{"compound": "a free-standing (101) film of 6 cation layers cut from tetragonal (P42/nmc) ZrO2", "system": "indexed on a 3.6 × 3.6 × 5.2 Å cell, bare, doped with 1 Nb for Zr and 1 N for O per 45 Å² cell, dopants in the second cation layer", "method": "r2SCAN+rVV10", "remark": "not checked against measurements", "niobium dissolution energy (monoclinic NbON in, monoclinic ZrO2 out) [eV per Nb]": 0.469, "change in the vacuum level difference across the slab relative to the undoped slab (surface closer to the dopants minus surface farther away) [eV]": -0.01}